GaAl5P3Sb3 (space group Pmm2), neutral Al vacancy (next to 4 P), 24-atom cell / HSE06 (remark: doubtful: the moment doesn't fit the electron count, so bands are partly filled on this k-mesh) / calculated maximum bandgap in the neighbourhood of the Fermi energy 0.620 eV / calculated energy separation between the highest filled and lowest empty states 0.000 eV / total magnetic moment per cell 2.5 μB / largest atomic spin magnetic moment 0.406 μB